DFT results

FeHfNS₂ (P321, no. 150) by r2SCAN+rVV10 → atomic volume 16 Å³ per atom